Computed values

Calculations on the reaction O-InMe2* + MeOH → O-InMe(OMe)* + CH4 (co-reactant's ligand exchange; following O-H* + InMe3 → O-InMe2* + CH4; the grafted In is bonded to one O and one OH of the surface) on α-cristobalite SiO2(101) surface with 4.9 single silanol groups/nm² (1.63 nm² cell) with r2SCAN+rVV10 yield an E_HOMO (slab, vs. vacuum, after reaction, any gas product removed) of -6.48 eV, a slab ε_LUMO referenced to the vacuum level (after the step, any evolved gas removed) of -1.54 eV and a Δμ⊥ per cell after the step vs. the surface before it (positive outward, any gas product removed) of 0.13 e Å.
With r2SCAN+rVV10, we obtain for the etch step (*Ge)2(*GeH)Ge• + HCl(g) → (*Ge)2(*GeH)GeCl + H(g) (the dangling bond taking Cl from HCl) on H/Ge(100)-(2×1) with H-Ge-Ge-H dimers (1.28 nm² cell) (remark: its k-points omit Γ, so the gap may be too wide) a slab valence band maximum (VBM) including surface states, relative to vacuum, before reaction of -4.93 eV, a vacuum-aligned LUMO level of the starting slab of -4.18 eV and a vacuum-aligned highest occupied level of the product slab, free of gaseous products of -5.22 eV.
Calculations on the etch step HCl(g) → Cl (on 1 Zr) + H (on 1 O) (HCl splitting its H-Cl bond, starting over Zr and O) on hydroxylated monoclinic ZrO2(-111) with 2.3 terminal OH, 2.3 bridging OH and 2.3 H2O per nm² (1.33 nm² cell) with r2SCAN+rVV10 yield a slab valence band maximum (VBM) including surface states, relative to vacuum, before reaction of -6.65 eV, a vacuum-aligned LUMO level of the starting slab of -2.17 eV and a Δμz per cell (surface with adsorbed products − initial surface, z pointing out of the surface) of -0.24 e Å.
With r2SCAN+rVV10, we obtain for the etch step (*N)(*O)2Si(NH2) + H2O(g) → (*N)(*O)2Si(OH) + NH3(g) (H2O replacing NH2) on amorphous Si2N2O with 1.7 NH2, 3.4 OH and 3.4 NH per nm² (at the Si that starts bonded to O at 1.63, O at 1.64, N at 1.71 and N at 1.72 Å, whose 1.71 Å bond breaks, 1.18 nm² cell) (remark: one patch of a glass that a learned potential made; one site of one small amorphous model; the surface is metastable, as it has a lower form) a slab valence band maximum (VBM) including surface states, relative to vacuum, before reaction of -5.58 eV, a vacuum-aligned LUMO level of the starting slab of -1.14 eV, a transition-state shift in the cell's outward dipole moment, referenced to the surface before the step of 0.11 e Å and a transition-state Hirshfeld charge of the reacting silicon atom of 0.54 e.
Calculations on the reaction O-H* + ZnCl2 → O-ZnCl* + HCl (first ligand exchange) on hydroxylated m-HfO2(-111) (2.3 terminal OH nm⁻², 2.3 bridging OH nm⁻²) (1.31 nm² cell) with r2SCAN+rVV10 yield an E_HOMO (slab, vs. vacuum, after reaction, any gas product removed) of -6.56 eV, a slab ε_LUMO referenced to the vacuum level (after the step, any evolved gas removed) of -2.30 eV and a Δμ⊥ per cell after the step vs. the surface before it (positive outward, any gas product removed) of -0.09 e Å.
Calculations on the reaction Ti(OiPr)4 → Ti(OiPr)3* + OiPr* (dissociative adsorption) on bare α-Al2O3(0001) (1.37 nm² cell) with r2SCAN+rVV10 yield a highest occupied orbital energy E_HOMO of the unreacted slab (vacuum level at zero) of -6.70 eV, an E_LUMO − E_vac of the slab before reaction of -1.34 eV and a dipole change Δp along the outward normal, adsorbed products vs. surface before the step of 0.46 e Å.
With r2SCAN+rVV10, we obtain for the reaction H2O(g) → OH* + H* (dissociative adsorption) at facing atoms of two dimer rows (bare Si and bare Si) on clean Si(001)-(2×1) surface (2.36 nm² cell) (remark: its k-points omit Γ, so the gap may be too wide) a highest occupied orbital energy E_HOMO of the unreacted slab (vacuum level at zero) of -5.35 eV and an E_LUMO − E_vac of the slab before reaction of -4.77 eV.
Calculations on the etch step (*C)3Si• + SF4(g) → (*C)3SiF + SF3(g) (the dangling bond taking F from SF4) on H-terminated 4H-SiC(0001) (one H per surface Si atom) (0.98 nm² cell) with r2SCAN+rVV10 (remark: on the hexagonally stacked one of this polytype's two terraces) yield a slab valence band maximum (VBM) including surface states, relative to vacuum, before reaction of -5.37 eV, a vacuum-aligned LUMO level of the starting slab of -3.63 eV and a transition-state shift in the cell's outward dipole moment, referenced to the surface before the step of 0.00 e Å.
With r2SCAN+rVV10, we obtain for the reaction O-H* + Si2Cl6 → O-Si(SiCl3)Cl2* + HCl (first ligand exchange; SiCl3 = trichlorosilyl) on hydroxylated MgO(111), with 13.1 bridging OH per nm² (0.91 nm² cell) a highest occupied orbital energy E_HOMO of the unreacted slab (vacuum level at zero) of -3.81 eV, an E_LUMO − E_vac of the slab before reaction of -0.59 eV, an E_HOMO (slab, vs. vacuum, after reaction, any gas product removed) of -5.40 eV and a slab ε_LUMO referenced to the vacuum level (after the step, any evolved gas removed) of -2.11 eV.
Calculations on the etch step (*N)SiF3 + HF(g) + NH3(g) → *NH + NH3(g) + SiF4(g) (HF breaking the last Si-N back bond, with NH3 as the proton's relay; once the site has reacted with 2 HF) on a-Si3N4 (NH2 areal density = 4.3 nm⁻², NH areal density = 4.3 nm⁻²) (at the Si that starts bonded to F at 1.57, F at 1.58, F at 1.59 and N at 1.68 Å, whose 1.68 Å bond breaks, 1.16 nm² cell) with r2SCAN+rVV10 (remark: its edge-sharing tetrahedra may be unusually reactive; one patch of a glass that a learned potential made; one site of one small amorphous model; the reference surface relaxed to a lower form; the surface is metastable, as it has a lower form) yield a vacuum-aligned highest occupied level of the product slab, free of gaseous products of -4.79 eV, a position of the slab's lowest empty electronic level after the step and loss of any gaseous product (vacuum level set to zero) of -0.76 eV and a change in supercell dipole along the outward surface normal, from the pre-reaction surface to the post-reaction surface free of gaseous products of 0.19 e Å.
With r2SCAN+rVV10, we obtain for the etch step *Y + *OH + HBr(g) → *Y-Br + H2O(g) (HBr turning OH into H2O; once the site has reacted with 1 HBr) on clean bixbyite-type Y2O3(111) (1.94 nm² cell) a slab valence band maximum (VBM) including surface states, relative to vacuum, before reaction of -5.81 eV, a vacuum-aligned LUMO level of the starting slab of -2.29 eV and a transition-state shift in the cell's outward dipole moment, referenced to the surface before the step of -0.43 e Å.
Calculations on the etch step F2(g) → F (on 1 As) + F (on 1 Ga) (F2 breaking its F-F bond) on pristine GaAs(110) (1.35 nm² cell) with r2SCAN+rVV10 (remark: its k-points omit Γ, so the gap may be too wide) yield a slab valence band maximum (VBM) including surface states, relative to vacuum, before reaction of -5.54 eV and a vacuum-aligned LUMO level of the starting slab of -3.86 eV.
With r2SCAN+rVV10, we obtain for the reaction Br* + H* → HBr(g) (recombinative desorption) at facing atoms of two dimer rows (Si-Br and Ge-H) on otherwise H-covered Si(001)-2×1 (2.36 nm² cell) (remark: its k-points omit Γ, so the gap may be too wide) a highest occupied orbital energy E_HOMO of the unreacted slab (vacuum level at zero) of -5.48 eV, an E_LUMO − E_vac of the slab before reaction of -3.51 eV, an E_HOMO (slab, vs. vacuum, after reaction, any gas product removed) of -5.13 eV and a slab ε_LUMO referenced to the vacuum level (after the step, any evolved gas removed) of -4.11 eV.
Calculations on the reaction O-H* + BCl3 → O-BCl2* + HCl (first ligand exchange) on hydroxylated wurtzite ZnO(0001) bearing 5.6 bridging OH groups per nm² (1.08 nm² cell) with r2SCAN+rVV10 (remark: the polar slab has an unscreened field) yield a highest occupied orbital energy E_HOMO of the unreacted slab (vacuum level at zero) of -4.21 eV and an E_LUMO − E_vac of the slab before reaction of -2.68 eV.
With r2SCAN+rVV10, we obtain for the etch step XeF2(g) → F (on 1 C) + XeF (on 1 C) (XeF2 breaking its Xe-F bond) on adsorbate-free diamond(100)-(2×1) with symmetric dimers (1.01 nm² cell) (remark: its k-points omit Γ, so the gap may be too wide; r2SCAN+rVV10's magnetism here may be an artefact) a slab valence band maximum (VBM) including surface states, relative to vacuum, before reaction of -5.95 eV and a vacuum-aligned LUMO level of the starting slab of -4.12 eV.
Calculations on the etch step *Cu + *OH + HCl(g) → *Cu-Cl + H2O(g) (HCl turning OH into H2O; once the site has reacted with 1 HCl) on pristine Cu2O(111) (1.24 nm² cell) with r2SCAN+rVV10 (remark: the surface is metastable, as it has a lower form) yield a slab valence band maximum (VBM) including surface states, relative to vacuum, before reaction of -5.25 eV and a vacuum-aligned LUMO level of the starting slab of -4.40 eV.
Calculations on an H-decorated MoS2 single layer, 2.9 H adatoms per nm² (1.40 nm² cell) with HSE06//r2SCAN+rVV10 (remark: a rebuilt layer, which a real surface needn't reach) yield a highest occupied state of the slab relative to the vacuum level of -5.47 eV and a LUMO level of the slab relative to vacuum of -4.04 eV.
Calculations on the etch step *Ga + *NH + HF(g) + HF(g) → *Ga-F + *NH-H + HF(g) (HF splitting its H-F bond over Ga and NH, with a second HF as the proton's relay) on GaN(10-10) surface with one terminal Ga-F bond per top-layer Ga and one terminal N-H bond per top-layer N (0.99 nm² cell) with r2SCAN+rVV10 (remark: the product has a lower form) yield a vacuum-aligned highest occupied level of the product slab, free of gaseous products of -8.24 eV, a position of the slab's lowest empty electronic level after the step and loss of any gaseous product (vacuum level set to zero) of -5.41 eV and a change in supercell dipole along the outward surface normal, from the pre-reaction surface to the post-reaction surface free of gaseous products of -0.08 e Å.
With r2SCAN+rVV10, we obtain for the etch step *Ga + *OH + HF(g) + NH3(g) → *Ga-F + H2O(g) + NH3(g) (HF turning OH into H2O, with NH3 as the proton's relay) on β-Ga2O3(010) covered by 5.8 terminal OH and 5.8 bridging OH groups per nm² (1.37 nm² cell) a slab valence band maximum (VBM) including surface states, relative to vacuum, before reaction of -6.92 eV, a vacuum-aligned LUMO level of the starting slab of -3.52 eV, a vacuum-aligned highest occupied level of the product slab, free of gaseous products of -7.23 eV and a position of the slab's lowest empty electronic level after the step and loss of any gaseous product (vacuum level set to zero) of -3.91 eV.